First-principles data

Crystal, Theory, Shortest bond from adsorbate N to surface Ru [Å], Shortest bond from adsorbate Si to surface Ru [Å], Longest C-N bond length within the adsorbate [Å], C-C bond length within the adsorbate [Å], C-Si bond length within the adsorbate [Å]
SiC(CH3)(NCH3)2 adsorbed on Ru(10-11), rev-vdW-DF2, 2.07, 2.38, 1.49, 1.52, 2.04